First-principles data

When RuB2 [Pmmn] is calculated with r²SCAN+rVV10//rev-vdW-DF2 (remark: not checked against measurements; has imaginary modes), the ΔfH at T = 298 K within the harmonic approximation is -0.323 eV/atom.
We ran r²SCAN+rVV10 on the band of the torsion of OH bonded to Hf (one mode per cell) at the reacting site after the step Hf-O-H* + SiH3(NiPr2) → Hf-O-SiH3* + HNiPr2 (earlier: HfCl4 binds at O-H and loses Cl as HCl, then H2O replaces the grafted group's Cl with OH, releasing HCl (three times)) on α-cristobalite SiO2(101) surface with 4.9 single silanol groups per nm² (cell area 1.6 nm²) (remark: the product may have lower forms; less sure, as it couples to atoms that were held) and found that its relative weight of the specified vibration in the band is 75 %.
When a Zn atom (bonded to 5 O; 3.42 Å from the defect) at an O vacancy holding one H (charge -1; as H on metal; the missing O was bonded to 2 In and 1 Ga; nearest metals In at 2.0 Å, In at 2.3 Å, Ga at 2.4 Å, Ga at 3.0 Å and Zn at 3.5 Å) in amorphous In-Ga-Zn-O (In:Ga:Zn = 3:1:2) is calculated with LAK on r²SCAN geometries (remark: such values missed their lab check; a learned potential made the glass; metals trap two of the electrons, and in HSE06 such forms are almost never as stable as charge +1), the C_Q(⁶⁷Zn) is 28.4 MHz.
We ran PBE0-D3(BJ) on gaseous SeCl(OSiMe3) and found that its r(Se-Cl) between the central atom and the ligand is 2.165 Å, its r(Se-O) between the central atom and the ligand is 1.762 Å, its IAO partial charge of the central Se atom is 0.54 e and its Bader charge of the central Se atom is 0.82 e.
We ran r²SCAN+rVV10 on a surface Si atom (bonded to H and 3 Si; 0.2 Å below the adsorbate-free surface's top heavy atom) beside reacted SiH4 (split into SiH3 (on Si) and H (on Si)) on bare Si(100), with buckled dimers (p(2×2)) (coverage 0.85 per nm²) (remark: other products may be lower) and found that its Si-H bond distance is 1.49 Å, its d_min(Si–Si) is 2.36 Å and its largest bonded Si–Si distance is 2.44 Å.
We ran transition-state theory on HSE06-D3(BJ)//r²SCAN+rVV10 on (1,3-cyclohexadiene)(p-cymene)ruthenium adsorbed on a full inhibitor layer of acetic acid (bound by AcOH + NH2* → C2H3O2* + NH3; 4.3 per nm²) on amorphous Si3N4, surface groups: 4.3 NH2/nm² + 4.3 NH/nm² (surface cell area 1.16 nm², p = 10 Pa) (remark: not checked against measurements; one patch of a glass that a learned potential made; the slab has a lower form; with estimated vibrations) and found that its log10(equilibrium coverage) of the molecularly adsorbed species at 250 °C, as a fraction of sites and with reactions neglected is -6.4.
When gaseous Ni(CO)3(N2) (name: tricarbonyl(dinitrogen)nickel) is calculated with ωB97M-V//ωB97X-D3(BJ), the C 2p contribution to the orbital occupied by the extra electron in the fragmented anion is 65 %, the O 2p contribution to the orbital occupied by the extra electron in the fragmented anion is 24 %, the fraction of the fragmented anion's excess-electron orbital lying outside the occupied free-atom shells is 11 % and the rms radius of the added electron's orbital after fragmentation of the anion is 2.3 Å.
When an O atom (bonded to 3 In and 1 Zn at 2.04 to 2.41 Å) in a-In-Zn-O (cation ratio In:Zn = 1:1) (non-defective cell, melt-quench realization 4) is calculated with LAK on r²SCAN geometries (remark: such values missed their lab check; a learned potential made the glass), the ¹⁷O quadrupolar coupling constant C_Q is -1.35 MHz.
When gaseous MoSF2 (name: difluorosulfidomolybdenum) is calculated with ωB97M-V//ωB97X-D3(BJ), the E(cation//cation) − E(cation//neutral) is -0.44 eV and the ΔE_relax (anion, neutral geometry → anion geometry) is -0.31 eV.
We ran DFT-r2SCAN on diffusion of interstitial Cl in GaN (path: the lowest for long-range travel within one plane, charge -1) (remark: not checked against measurements) and found that its migration barrier is 1.27 eV.
We ran r²SCAN+rVV10 on perovskite-structured CaZrO3 (stress-free Pnma crystal, a ≤ b ≤ c along the pseudocubic cell edges) (remark: this method missed its lab check) and found that its soft-mode frequency along the a axis is 95 1/cm, its frequency of the b-polarised soft phonon is 184 1/cm, its polar soft-mode frequency ωSM along c is 184 1/cm, its relative weight of the soft mode in the phonon part of the permittivity (E ∥ a) is 0.57, its soft-mode dielectric strength normalised to the sum over all polar phonons (E ∥ b) is 0.16 and its fraction of the c-axis ionic permittivity due to the soft mode is 0.16.
When the wet-chemical oxidation of SiGe by aqueous H2O2 as modeled at the Ge-Ge bond of the Ge(SiH3)2(OH)-GeH3 cluster (3 additional explicit water molecules, 1 M etchant, single-step oxidation) is calculated with ωB97M-V/C-PCM//B3LYP-D4 (remark: this method missed its lab check; the change with temperature is unreliable; B3LYP-D4 and ωB97M-V disagree, so the saddle may be misplaced; probably too high, as this functional overestimates saddles with a long O-O bond; ωB97M-V's barriers for Ge and SiGe are far above those from measured etch rates), the common logarithm of the transition-state theory (TST) rate per bond per second in 1 molar etchant at 80 °C is -12.5.
When a Zn atom (bonded to 4 O at 1.91 to 2.10 Å) in amorphous In-Ga-Zn-O (In:Ga:Zn = 5:1:6) (non-defective cell, melt-quench realization 1) is calculated with DFT-r2SCAN (remark: such values missed their lab check; a learned potential made the glass), the C_Q(⁶⁷Zn) is 22.4 MHz and the EFG tensor asymmetry is 0.63.
When the aqueous conversion of [La(C2H6O7P2)(H2O)6]⁺ (square antiprismatic, singlet, ligand bound by 2 phosphoryl O, protonated at alcohol O and phosphoryl O ×2) to [La(C2H6O7P2)(H2O)5]⁺ (capped octahedral, singlet, ligand bound by 2 phosphoryl O, protonated at alcohol O and phosphoryl O ×2) (balanced by liquid water; ligand, in any protonation state: 1-hydroxyethane-1,1-diphosphonate) is calculated with LC-ωPBE-D3(BJ)/SMD//B3LYP-D4 with no outer waters (remark: not checked against measurements), the standard Gibbs free energy change at 25 °C is -4.2 kJ mol⁻¹.
We ran DFT-r2SCAN on a Zn atom (neighbours O at 1.86, 1.87 and 1.94 Å; nearest metal Zn at 2.78 Å; 2.64 Å from the defect) at interstitial H (charge 0; as H on metal; nearest metals Zn at 1.7 Å, Zn at 2.6 Å, Ga at 2.9 Å, Ga at 3.2 Å and Zn at 3.3 Å) in amorphous In-Ga-Zn-O (In:Ga:Zn = 1:2:1) (remark: a learned potential made the glass; the structure isn't a minimum in HSE06; this form is never the stable one in HSE06) and found that its site-projected s spin magnetisation (PAW sphere) is -0.004 electrons, its p component of the local spin magnetization in the PAW sphere is -0.004 electrons and its net spin of d character in the atom's projector augmented-wave sphere is 0.003 electrons.
When ScSi (CrB-type) (110) plane, Si-terminated, no roughness or adsorbates (termination with the outermost layer 0.60 Å above the (Si) layer beneath it, primitive surface unit cell) is calculated with LAK + Boltzmann transport (remark: the same calculation in r2SCAN missed its lab check on pure metals), the surface diffuseness 1 − p (0 = fully specular) is 0.665, the surface-scattering contribution to the resistivity–thickness product per surface, thick-film limit, averaged over current directions is 17.45 μΩ cm nm, the Δρ·d per surface, thick-film limit, I ∥ [001] is 1.37 μΩ cm nm, the Δρ·d per surface, thick-film limit, I ∥ [1-10] is 33.61 μΩ cm nm, the non-specularity 1 − p of electron scattering, unrelaxed geometry (0 if specular) is 0.664 and the dρ/d(1/t) per surface in the thick-film limit for specularity parameter p = 0 is 26.24 μΩ cm nm.